r2SCAN+rVV10 run on SiHMe3 adsorbed on hydroxylated monoclinic HfO2(-111), with 2.3 terminal OH and 2.3 bridging OH per nm², non-dissociative adsorption, θ = 0.76 nm⁻² finished: shortest bond from adsorbate H to surface Hf = 2.17 Å, largest change in Si-H bond length on adsorption = 0.025 Å, largest change in Si-C bond length on adsorption = -0.012 Å
rev-vdW-DF2//r2SCAN+rVV10 run on H-saturated Si(111) (one H bonded to each top Si atom) after 6.9 H per nm² has been adsorbed, reaction H(g) → H(surface), 1.15 nm² surface cell (remark: r2SCAN+rVV10 missed its lab check on metals; a rebuilt layer, which a real surface needn't reach) finished: mean reaction energy (from zero up to this coverage) = -2.29 eV
ωB97M-V//ωB97X-D3(BJ) run on gaseous ZrI2⁺, cation of: zirconium diiodide finished: ground-state spin multiplicity = 2
PBEsol + Landauer transport run on Si at the Σ3(111)[11̄0] coherent twin boundary in fcc Rh, substitutional (Rh replaced), solute loading 3.2 atoms per nm² (remark: the same calculation in r2SCAN missed its lab check on pure metals' clean boundaries; may not be converged) finished: specific resistance added to the clean boundary's = 0.232 fΩ m², specific resistance = 0.309 fΩ m², mean electron reflection probability = 40.5 %, Landauer conductance per area = 1.309 ×10¹⁵ S/m²
DD-PBE0 run on oxygen vacancy (V_O) in amorphous gallium zinc oxide with Ga:Zn = 1:2, sample-averaged, Fermi level at the conduction band minimum (n-type limit), ½O₂ reference (remark: a learned potential made the glass; not checked against measurements) finished: lowest formation energy plus long-range migration barrier (charge +2) = 5.74 eV
GGA-PBEsol run on β-silicon carbide, lithium at an interstitial site, q = +1 finished: distance from Li to C (the 4 nearest C) = 1.89 Å, stretching force constant between Li and C (the 4 nearest C) = 4.9 eV/Å², distance from Li to Si (the 6 nearest Si) = 2.26 Å, stretching force constant between Li and Si (the 6 nearest Si) = 4.8 eV/Å²
ωB97X-D3(BJ) run on gaseous AlBr3(NCMe)⁻, doublet, anion of: (acetonitrile)tribromoaluminium finished: zero-point energy = 1.339 eV
LDA on r2SCAN+rVV10 geometries run on a shorted capacitor of monoclinic (P21/c) ZrO2 (001) between Ti-ended TiN(111) electrodes, 8 cation planes thick, clamped to the polar phase's lattice, twofold axis a along the polar phase's long axis, rock-salt TiN strained to fit the film, abrupt single-domain model (remark: the same calculation in HSE06 missed its lab check) finished: electron barrier (mean of both interfaces) = 0.30 eV, hole barrier (mean of both interfaces) = 3.36 eV
ωB97M-V//PBE0-D3(BJ) run on gas-phase reaction Al(tBu)3 → AlH(tBu)2 + Me2C=CH2 (remark: not checked against measurements) finished: reaction enthalpy at 298 K = 81.8 kJ/mol, Gibbs energy of reaction at 298 K and 1 bar = 22 kJ/mol, Gibbs energy of reaction at 500 K and 1 bar = -19 kJ/mol, Gibbs energy of reaction at 700 K and 1 bar = -60 kJ/mol
ωB97X-D3(BJ) run on transition state of the gas-phase protolysis Ni(CH2CHCH2)Cp + HI → NiCpI + CH3CHCH2, triplet channel finished: magnitude of the imaginary frequency = 172 cm-1, total Hirshfeld charge on the first reactant's atoms = -0.10 e, net spin population on the first reactant's atoms = 1.97
PBEsol (partly with r2SCAN force constants) + T-matrix and Boltzmann transport run on corundum-type gallium oxide, gallium-site arsenic, neutral charge state, isotropic average (remark: the same calculation in r2SCAN missed its lab check; may not be converged in the phonon mesh) finished: lattice thermal conductivity at 300 K (1e17 defects/cm³) = 15.3 W/(m K), lattice thermal conductivity at 300 K (1e18 defects/cm³) = 15.2 W/(m K), lattice thermal conductivity at 300 K (1e19 defects/cm³) = 15.1 W/(m K), lattice thermal conductivity at 300 K (1e20 defects/cm³) = 14.1 W/(m K), lattice thermal conductivity at 300 K (1e21 defects/cm³) = 9.88 W/(m K)
scalar-relativistic r2SCAN run on isolated neutral Cl–Cs atom pair, energetically lowest electronic state obtained finished: highest occupied orbital energy (0.6 Å apart) = -3.83 eV, highest occupied orbital energy (0.7 Å apart) = -4.02 eV, highest occupied orbital energy (0.8 Å apart) = -2.99 eV, highest occupied orbital energy (0.9 Å apart) = -4.53 eV, highest occupied orbital energy (1 Å apart) = -2.89 eV, highest occupied orbital energy (1.1 Å apart) = -2.03 eV
CCSD(T)//ωB97X-D3(BJ) run on Br atom elimination from SbH₂Br upon gas-phase electron capture to leave the SbH₂⁻ anion (remark: not checked against measurements) finished: thermochemical threshold energy at 0 K = 1.30 eV
rev-vdW-DF2//r2SCAN+rVV10 run on clean Mo(110), reaction MoOCl4 → MoOCl3* + Cl* at a full inhibitor layer of butylphosphonic acid (bound by BuPO3H2 → PC4H10O3* + ½ H2; 5.9 per nm²), 1.54 nm² supercell (remark: not checked against measurements; from a constrained structure, not a true saddle; the adsorbed precursor is ionized, so this holds only at about one per cell) finished: activation barrier (from the adsorbed state) = 7.30 eV
PBE0-D3(BJ)//ωB97X-D3(BJ) run on the gas-phase dissociation NiCl2(NCMe) → NiCl(NCMe) + Cl, NCMe: acetonitrile (remark: not checked against measurements) finished: bond dissociation energy at 0 K = 3.00 eV
ωB97M-V//r2SCAN+rVV10 run on amorphous MoO₃, OH coverage 4.1 nm⁻² (native MoOx model), reaction O-H* + HfCl4 → O-HfCl3* + HCl, 1.46 nm² supercell (remark: not checked against measurements; one patch of a glass that a learned potential made) finished: reaction energy (from the separated reactants to the adsorbed products) = -0.65 eV, reaction energy (from the separated reactants to the separated products) = -0.11 eV, desorption energy of the gaseous product = 0.54 eV